According to r²SCAN, Ru₂FeB (space group P6₃/mmc) has a largest atom-resolved magnetic moment of 3.08 Bohr magnetons, a magnetization of 0.00 T, a Fermi-level spin polarization magnitude of 0.00 % and a magnetic energy difference ΔE = E_other − E_FM (lowest-energy other order) of -85 meV per magnetic atom.
At the r²SCAN level, ordered Nb₃Mn₃Ge₀.₇₅Si₁.₂₅B (space group P6̄) shows a largest atom-resolved magnetic moment of 2.86 Bohr magnetons, a magnetization of 0.00 T, a Fermi-level spin polarization magnitude of 0.00 % and a magnetic energy difference ΔE = E_other − E_FM (lowest-energy other order) of -53 meV per magnetic atom.
According to r²SCAN, AlSbO4 (space group P-421m) has a cell volume per atom of 10.2 Å3/atom.
According to r2SCAN+U, VOF (vanadium(III) oxyfluoride) (space group Pmn2₁) has a bulk modulus B_0 of 167 GPa.